PBEsol ΔSCF on r2SCAN+rVV10 geometries run on HfO2 (amorphous, 6.7 surface F per nm²), C atom (bonded to 3 H and In, and to Hf of the surface) of intact adsorbed InMe3, coverage 0.84 × 10¹⁴ cm⁻² (remark: its lab check passed, but had no case like this; one small patch, and a learned potential made the glass; the surface is metastable, as it has a lower form) finished: core-level C 1s binding energy (from the vacuum level of the adsorbate-free surface, calibrated to one measured line) = 289.27 eV
HSE06 ΔSCF on r2SCAN+rVV10 geometries run on amorphous SiO2 (OSiMe3: 2.1 nm⁻², OH: 2.1 nm⁻²), C atom (in C2H4O; bonded to 3 H and C) of reacted MeCHO (turned into C3H7O (with CH3 from the slab, on Si)), coverage 0.69 × 10¹⁴ cm⁻² (remark: its lab check passed, but had no case like this; one small patch, and a learned potential made the glass; the surface is metastable, as it has a lower form; other products may be lower) finished: core-level C 1s binding energy (from the vacuum level of the adsorbate-free surface, calibrated to one measured line) = 289.78 eV
HSE06 ΔSCF on r2SCAN+rVV10 geometries run on hydroxylated α-Al2O3(0001) termination with 15.3 μ-OH/nm², C atom (bonded to H, 2 C and Mg; one of 3 alike) of intact adsorbed MgCp2, coverage 0.73 × 10¹⁴ cm⁻² (remark: its lab check passed, but had no case like this; partly dissociated, with a bond stretched by over 18%) finished: core-level C 1s binding energy (from the vacuum level of the adsorbate-free surface, calibrated to one measured line) = 286.80 eV